Calculated properties

Compound  Symmetry  System  Method  Remark  Result
CaMg8Ga4  I4/mmm, no. 139  -  r2SCAN  -  volume-normalised absorption cross-section of a small spherical particle in water over 400–700 nm 9.6 μm²/μm³; volume-normalised absorption cross-section of a small spherical particle in water over 700–1350 nm 2.2 μm²/μm³
Ba2AgZn  P4/mmm, no. 123  -  r2SCAN  metallic, and in good metals electrons carry most of the heat  Pugh ratio (K/G) 1.80; speed of longitudinal sound waves 2.77 km s⁻¹; v_t 1.56 km s⁻¹; mean acoustic wave velocity 1.74 km s⁻¹; Debye temp. 160 K; lower limit of lattice thermal conductivity 0.31 W m⁻¹ K⁻¹
Sc4In2CN  P-3m1  -  r2SCAN  -  plasma frequency ω_p 4.05 eV; root-mean-square Fermi velocity 5.10 ×10⁵ m/s; figure of merit ρ_0λ 17.9 ×10⁻¹⁶ Ω m²; smallest intraband plasma frequency 0.75 eV; largest intraband plasma frequency 4.93 eV; product of bulk resistivity and mean free path (ρ_0λ) along the optimal axis 12.1 ×10⁻¹⁶ Ω m²
Cs3SrCd2Br9  P-3m1, no. 164  -  r2SCAN+rVV10  -  electron density-of-states effective mass 0.30 m₀; effective density of states in the conduction band at room temperature 4.1e+18 cm⁻³; splitting between the lowest and second-lowest conduction bands 2.57 eV; hole effective mass 2.1 m₀; effective hole mass for density of states calculations 7.6 m₀; effective density of states in the valence band at room temperature 5.2e+20 cm⁻³
FrAmI3  Cmcm, no. 63  -  r2SCAN+rVV10  -  cell volume per atom 46.0 Å^3/atom
Cu2NiGeO4  P2/m, no. 10  -  r2SCAN+U  -  Ge 4p electron count per atom (filled states) 0.9; mean energy of the filled germanium 4p states measured from the valence band edge -6.93 eV; O 2p electron count per atom (filled states) 5.1; mean energy of the filled oxygen 2p states measured from the valence band edge -5.16 eV
C15H8F2O  Pmn2_1, no. 31  -  r2SCAN+rVV10  -  hole mass along the b-axis 19 m₀
AgMnS2  Cm, no. 8  -  r2SCAN  -  theoretical energy gap 0.00 eV
CsH5I2O6F4  P2_1/c, no. 14  -  r2SCAN  -  size of the I NMR quadrupolar coupling C_Q 1132 MHz; highest ν_NQR(I) 310 MHz
Ca3IrCu  Pmmn, no. 59  -  r2SCAN  -  reflectance at a wavelength of 450 nm 43 %; reflectance at a wavelength of 550 nm 49 %; reflectance at a wavelength of 633 nm 49 %; reflectance at a wavelength of 650 nm 50 %
AgIn2SbO6  R3, no. 146  121Sb Mössbauer spectrum  r2SCAN  -  Sb isomer shift relative to InSb 7.44 mm/s; Mössbauer quadrupole coupling of antimony -0.72 mm/s; electric field gradient V_zz at Sb 1.65 ×10²¹ V/m²; quadrupole asymmetry parameter for antimony 0.00
C9H15CoNO7P2  Cc, no. 9  -  r2SCAN+rVV10  -  shear modulus μ 13.0 GPa; Young's modulus (Y) 34.1 GPa; transverse contraction ratio 0.31; mass density 1.97 g cm⁻³; bulk modulus 27.9 GPa; universal elastic anisotropy index 1.7